Simulation summary

VTa2NbC3 [#160] was studied in r2SCAN, where its ΔEf equals -0.63 eV/atom. Within MACE-MPA-0 (machine-learned potential), Bi2Na3Cs3 [#156] is found to have an atomic volume of 48.4 Å^3/atom. FeCo2Pt5 [Cmmm] was studied in EAM (force field), where its Hill-averaged shear modulus GH equals 70.36 GPa, its Young's modulus (Voigt–Reuss–Hill average) equals 193.2 GPa, its Poisson's ratio (Hill) equals 0.373, its longitudinal wave speed cL in a polycrystal equals 4.410 km/s, its S-wave velocity of the polycrystalline material equals 1.987 km/s and its ΘD (elastic) equals 281.0 K. AlGa3Pt4Sr2 [#115] (+2% [001] uniaxial strain) was studied in LDA, where its DOS near EF (about ±0.2 eV) equals 0.481 states/eV per atom. YCd2Al2 [I4/mmm] was studied in HSE06, where its atomic volume equals 21.8 Å^3/atom. RhHfLiGe [#216] was studied in r2SCAN, where its bulk modulus K equals 153 GPa. Ni2UB2C [#139] (uniaxial [110] strain of +2.25%, laterally clamped) was studied in r2SCAN, where its DOS near EF (about ±0.4 eV) equals 0.773 states/eV per atom and its largest single-site spin moment (m_max) equals 1.797 Bohr magnetons. Hf2ZrTi3Sn3 [Amm2] was studied in r2SCAN, where its bulk modulus K equals 121 GPa. Within HSE06, AlCr3ZnMnSe8 [#160] is found to have a magnetization M of 1.00 μ_B/atom. Within HSE06, Rh3Mn2Ge [#164] (at a pressure of 3 GPa) is found to have a DOS near EF (about ±0.2 eV) of 0.176 states/eV per atom, a spin polarization near the Fermi level of 17.85 % and a largest single-site spin moment (m_max) of 4.160 Bohr magnetons. NbVI6 [P-31m] (+1.5% uniaxial strain along [11-20]) was studied in r2SCAN (remark: doubtful: the gap is so narrow that the bands may be crossed or inverted), where its calculated band gap equals 0.04 eV. TlSnSbBr6 [P312] was studied in HSE06, where its calculated band gap equals 2.80 eV. ScSe2 [#12] was studied in PBEsol, where its Hill-averaged shear modulus GH equals 27.77 GPa, its Young's modulus (Voigt–Reuss–Hill average) equals 69.29 GPa, its Poisson's ratio (Hill) equals 0.247, its longitudinal wave speed cL in a polycrystal equals 4.134 km/s, its S-wave velocity of the polycrystalline material equals 2.395 km/s and its ΘD (elastic) equals 277.5 K. Within PBEsol, PdCuNi5Ir [#71] (remark: doubtful) is found to have a magnetization M of 0.26 μ_B/atom. GeSi2C2Sn [#119] was studied in r2SCAN, where its DOS near EF (about ±0.2 eV) equals 0.081 states/eV per atom. Nb2TaC2 [C2/c] was studied in r2SCAN, where its atomic volume equals 13.1 Å^3/atom. CuTi6TeSe [#174] was studied in r2SCAN+SOC, where its calculated band gap equals 0.00 eV. Ir2Sc4Cd [#166] was studied in PBEsol (remark: without LO-TO splitting), where its highest phonon wavenumber at q = 0 (without LO–TO splitting) equals 270 cm⁻¹. PtCo3Fe4 [#139] was studied in BEEF-vdW (remark: doubtful: it includes the strain energy of another functional's geometry), where its ΔEf equals -0.04 eV/atom. Within MACE-MPA-0 (machine-learned potential), CuYO3 [#57] (remark: without LO-TO splitting) is found to have a highest phonon wavenumber at q = 0 (without LO–TO splitting) of 623 cm⁻¹. Within r2SCAN+rVV10, MoVSnS6 [#156] (at a pressure of 2 GPa) is found to have an atomic volume of 18.6 Å^3/atom. Al5Ni2PtCo2 [#38] was studied in PET-OMat-S (machine-learned potential), where its lowest zone-center optical phonon frequency (negative if imaginary) equals 51.50 cm⁻¹. Y4Te3S4 [#12] was studied in PET-OMat-S (machine-learned potential), where its Hill-averaged shear modulus GH equals 22.07 GPa, its Young's modulus (Voigt–Reuss–Hill average) equals 57.46 GPa, its Poisson's ratio (Hill) equals 0.302, its longitudinal wave speed cL in a polycrystal equals 4.076 km/s, its S-wave velocity of the polycrystalline material equals 2.172 km/s and its ΘD (elastic) equals 238.0 K. Within TPSS, ZrSrTeO6 [#149] is found to have a strong-absorption onset (α = 10 μm⁻¹) of 3.975 eV, a reflectivity at 589 nm of 11.36 %, a n at 589 nm of 2.017, an absorption index k at 589 nm of 0.000, a n at 193 nm of 2.157 and an absorption index k at 193 nm of 0.612.